Computed values

Ga1 N1, vacancy–Sn complex (V_Ga–Sn_Ga), charge 0, spin 1, about Cs symmetry, nucleus: Ga with 4 N at 1.92 to 1.95 Å, 1.93 Å from the atom with the most spin, mean of 2 alike | r2SCAN on HSE06 geometries | nuclear quadrupole coupling constant (NQCC) of gallium-69 9.31 MHz | ∫(ρ↑ − ρ↓) dV over the atom's Voronoi cell -0.004 electrons